Calculated properties

crystal	space group	case	method	remark	principal ²⁵Mg hyperfine value (smallest in size) [MHz]	principal ²⁵Mg hyperfine value (middle in size) [MHz]	principal ²⁵Mg hyperfine value (largest in size) [MHz]
corundum (Al2O3)	-	Mg_Al-Mg_Al complex, charge -1, spin 1/2, about C1 symmetry, nucleus: Mg with 6 O at 1.95 to 2.06 Å, part of the defect, 2.02 Å from the atom with the most spin	hybrid DFT (HSE06)	the isotropic part lacks core polarization	1.18	2.24	2.26
MgO	Fm-3m	N on O's site next to Na on Mg's site, charge +1, spin 1/2, about Cs symmetry, nucleus: Mg with 5 O at 1.92 to 2.17 Å and 1 N at 1.96 Å, 1.96 Å from the atom with the most spin	hybrid DFT (HSE06)	this charge is never the stable one; the isotropic part lacks core polarization	1.90	2.75	2.82
zinc-blende BN	-	Be_B-Mg_B complex, charge -1, spin 1/2, about Cs symmetry, nucleus: Mg with 4 N at 1.82 to 1.85 Å, part of the defect, 1.85 Å from the atom with the most spin	hybrid DFT (HSE06)	the isotropic part lacks core polarization	4.60	4.66	-7.63
2H-AlN	-	Mg_Al-Mg_Al complex, charge +1, spin 3/2, about C1 symmetry, nucleus: Mg with 4 N at 1.97 to 2.12 Å, part of the defect, 2.09 Å from the atom with the most spin	hybrid DFT (HSE06)	the isotropic part lacks core polarization	5.09	6.09	7.95
beta-Ga2O3	-	In_Ga-Mg_Ga complex, charge +1, spin 1, on the Ga site with 6 O at a mean 2.00 Å and the Ga site with 6 O at a mean 2.00 Å, about C1 symmetry, nucleus: Mg with 6 O at 1.96 to 2.15 Å, part of the defect, 2.15 Å from the atom with the most spin	hybrid DFT (HSE06)	the isotropic part lacks core polarization	1.78	1.97	2.29